DFT results

Compound, Symmetry, Case, Theory, Remark, Result
amorphous Al2O3 on amorphous SiO2, -, Si atom (bonded to 3 O at 1.63 to 1.67 Å and 1 Si at 2.37 Å; 1.4 Å from the defect's centre; 2.5 Å into the amorphous SiO2 from the interface) at an O vacancy (charge 0; 3.1 Å into the amorphous SiO2 from the interface) in a stack, HSE06 ΔSCF, atoms' shifts narrowly missed their lab check; one small model of the interface; the frozen core made Si's shifts 12% too large in test molecules, Si 2p binding energy shift relative to the average inside the defect-free amorphous SiO2 -0.53 eV
Si, -, "In–Bi defect pair (In_Si–Bi_Si), charge 0, atom: Si with 3 Si at 2.33 Å and 1 In at 2.49 Å, 2.5 Å from the defect", HSE06 ΔSCF on r2SCAN geometries, such values missed their lab check; one k-point can split like atoms by about 0.3 eV; the frozen core may make Si's shifts 10 to 20% too large, Si 2p core-level binding energy shift from the defect-free crystal -0.50 eV
SiO2/Si(111), -, Si atom (bonded to 4 O at 1.59 to 1.64 Å; 4.0 Å from the defect's centre; 2.2 Å into the amorphous SiO2 from the interface) at an O dangling bond (backed by one Si) (charge 0; spin moment 1 μB; 4.2 Å into the amorphous SiO2 from the interface) in a stack, PBEsol ΔSCF on HSE06 geometries, atoms' shifts narrowly missed their lab check; one small model of the interface; the mean of any spin-split line; atoms move off their sites; the defect has rebonded away from its first site; the frozen core made Si's shifts 12% too large in test molecules; includes this model's interface dipole, Si 2p XPS chemical shift from the mean binding energy inside the defect-free silicon 3.50 eV
nitrided SiO2 film on the polar 4H-SiC surfaces, -, Si atom (bonded to 1 F at 1.60 Å and 3 C at 1.88 Å; bonded to the added F; 0.8 Å into the 4H-SiC from the interface at the Si face (0001) of 4H-SiC) at a Si dangling bond (backed by three C) with added F (charge 0; at the interface at the Si face (0001) of 4H-SiC) in a stack, HSE06 ΔSCF, atoms' shifts narrowly missed their lab check; one small model of the interface; the frozen core made Si's shifts 12% too large in test molecules, Si 2p XPS peak shift toward higher binding energy relative to the mean line inside defect-free 4H-SiC 0.87 eV
amorphous Hf0.5Zr0.5O2 on amorphous SiO2, -, Si atom (bonded to 4 O at 1.59 to 1.71 Å; 2.1 Å from the defect's centre; 1.7 Å into the amorphous SiO2 from the interface) at an O vacancy (charge +2; 0.3 Å into the amorphous Hf0.5Zr0.5O2 from the interface) in a stack, r2SCAN ΔSCF on HSE06 geometries, atoms' shifts narrowly missed their lab check; one small model of the interface; includes a wider rearrangement of the stack; atoms move off their sites; the frozen core made Si's shifts 12% too large in test molecules, Si 2p chemical shift relative to the same atom in the absence of the defect 1.82 eV
h-BN, P63/mmc, "B on N's site next to Si on B's site, at the measured lattice, charge -1, atom: Si with 2 N at 1.69 Å and 1 B at 1.75 Å, part of the defect", PBEsol ΔSCF on r2SCAN geometries, such values missed their lab check; the frozen core may make Si's shifts 10 to 20% too large, Si 2p core-level binding energy shift relative to substitutional Si on the B site in charge state +1 -4.11 eV
pseudomorphic Si/Si0.75Ge0.25(001), -, Si atom (bonded to 4 Si at 2.36 to 2.37 Å; 4.1 Å from the defect's centre; 0.7 Å into the Si from the interface) at interstitial H (charge +1; 1.3 Å into the Si from the interface) in a stack, HSE06 ΔSCF, atoms' shifts narrowly missed their lab check; one small model of the interface; the frozen core made Si's shifts 12% too large in test molecules; includes this model's interface dipole, Si 2p BE shift (reference: mean line position inside defect-free Si0.75Ge0.25) 0.31 eV
4H-SiC, P63mc, "Ge on Si's site next to a vacancy of C, 4H polytype, charge -2, on the C site with 4 Si at 1.89 Å and the Si site with 4 C at 1.89 to 1.90 Å, atom: Si with 3 C at 2.05 to 2.14 Å, 2 Si at 2.47 Å and 1 Ge at 2.55 Å, 1.3 Å from the defect", r2SCAN ΔSCF, such values missed their lab check; the frozen core may make Si's shifts 10 to 20% too large, ΔE_B(Si 2p) relative to the same site in the perfect lattice -1.31 eV; Si 2p core-level binding energy shift relative to the average over Si sites in the perfect crystal -1.29 eV; initial-state contribution to the Si 2p core-level shift relative to the same site in the perfect crystal -0.77 eV; ΔE_B(Si 2p) due to final-state effects (vs. the same site in the pristine host) -0.54 eV
amorphous SiO2 with a monoclinic HfO2(001) overlayer, -, Si atom (bonded to 3 O at 1.62 to 1.66 Å and 1 Si at 2.36 Å; 1.6 Å from the defect's centre; 2.9 Å into the amorphous SiO2 from the interface) at an O vacancy (charge 0; 2.0 Å into the amorphous SiO2 from the interface) in a stack, r2SCAN ΔSCF on HSE06 geometries, atoms' shifts narrowly missed their lab check; one small model of the interface; the frozen core made Si's shifts 12% too large in test molecules, Si 2p chemical shift relative to the same atom in the absence of the defect -1.12 eV
SiO2 on the polar faces of GaN, -, Si atom (bonded to 3 O at 1.63 to 1.64 Å and 1 Si at 2.37 Å; 1.4 Å from the defect's centre; 2.6 Å into the amorphous SiO2 from the interface at the Ga face (0001) of GaN) at an O vacancy (charge 0; 2.5 Å into the amorphous SiO2 from the interface at the Ga face (0001) of GaN) in a stack, r2SCAN ΔSCF on HSE06 geometries, atoms' shifts narrowly missed their lab check; one small model of the interface; the frozen core made Si's shifts 12% too large in test molecules, Si 2p binding energy shift relative to the average inside the defect-free amorphous SiO2 -1.23 eV
amorphous SiO2 on amorphous InGaZnO4 (model 2), -, Si atom (bonded to 4 O at 1.60 to 1.64 Å; 2.8 Å from the defect's centre; 3.6 Å into the amorphous SiO2 from the interface) at an O vacancy (charge 0; 2.9 Å into the amorphous SiO2 from the interface) in a stack, r2SCAN ΔSCF on HSE06 geometries, atoms' shifts narrowly missed their lab check; one small model of the interface; includes a wider rearrangement of the stack; atoms move off their sites; the carrier is trapped on other atoms nearby; the frozen core made Si's shifts 12% too large in test molecules, Si 2p chemical shift relative to the same atom in the absence of the defect -0.12 eV
SiO2 on Si3N4, -, Si atom (bonded to 3 N at 1.60 to 1.68 Å; 2.1 Å from the defect's centre; 6.6 Å into the amorphous Si3N4 from the interface) at an N vacancy (charge 0; spin moment 1 μB; 6.2 Å into the amorphous Si3N4 from the interface) in a stack, HSE06 ΔSCF, atoms' shifts narrowly missed their lab check; one small model of the interface; the mean of any spin-split line; the frozen core made Si's shifts 12% too large in test molecules, Si 2p binding energy shift relative to the average inside the defect-free amorphous Si3N4 -0.11 eV
Si0.75Ge0.25(001) channel strained to Si with HfO2/SiO2 as gate dielectric, -, Si atom (bonded to 4 O at 1.60 to 1.67 Å; 2.7 Å from the defect's centre; 2.4 Å into the amorphous SiO2 from the Si0.75Ge0.25/SiO2 interface at the channel's lower face) at interstitial H (charge +1; 2.8 Å into the amorphous SiO2 from the SiO2/HfO2 interface nearest the channel's lower face) in a stack, r2SCAN ΔSCF on HSE06 geometries, atoms' shifts narrowly missed their lab check; one small model of the interface; the alloy is an ordered stand-in; the frozen core made Si's shifts 12% too large in test molecules, Si 2p chemical shift relative to the same atom in the absence of the defect 0.31 eV
HfO2/SiO2 gate stack on Si(001), -, Si atom (bonded to 1 O at 1.65 Å and 3 Si at 2.33 to 2.37 Å; bonded to the added O; 1.9 Å into the Si from the Si/SiO2 interface at the channel's upper face) at interstitial O (charge 0; 0.8 Å into the Si from the Si/SiO2 interface at the channel's upper face) in a stack, PBEsol ΔSCF on HSE06 geometries, atoms' shifts narrowly missed their lab check; one small model of the interface; the frozen core made Si's shifts 12% too large in test molecules, Si 2p XPS chemical shift from the mean binding energy inside the defect-free silicon 0.60 eV; Si 2p initial-state shift with respect to the average binding energy in the interior of the silicon without the defect 0.25 eV; screening contribution to the Si 2p binding-energy shift with respect to the average inside the silicon without the defect 0.35 eV
pseudomorphic Si0.5Ge0.5 on Si(001), -, Si atom (bonded to 3 Si at 2.35 to 2.42 Å; 3.5 Å from the defect's centre; 3.4 Å into the Si from the interface) at a Si vacancy (charge -2; 3.4 Å into the Si from the interface) in a stack, PBEsol ΔSCF on HSE06 geometries, atoms' shifts narrowly missed their lab check; one small model of the interface; the frozen core made Si's shifts 12% too large in test molecules; includes this model's interface dipole, Si 2p BE shift (reference: mean line position inside defect-free Si0.5Ge0.5) -0.76 eV; Si 2p initial-state shift with respect to the average binding energy in the interior of the Si0.5Ge0.5 without the defect -0.63 eV; final-state contribution to the Si 2p binding-energy shift relative to the mean line inside defect-free Si0.5Ge0.5 -0.13 eV
SiO2 on Si0.5Ge0.5(001) strained to Si, -, "Si atom (bonded to 1 H at 1.62 Å, 2 Si at 2.33 to 2.34 Å and 2 Ge at 2.37 to 2.58 Å; bonded to the added H; 8.9 Å into the Si0.5Ge0.5 from the interface) at interstitial H (charge -1; 7.9 Å into the Si0.5Ge0.5 from the interface) in a stack", HSE06 ΔSCF, atoms' shifts narrowly missed their lab check; one small model of the interface; the alloy is an ordered stand-in; the frozen core made Si's shifts 12% too large in test molecules, Si 2p chemical shift relative to the same atom in the absence of the defect -0.46 eV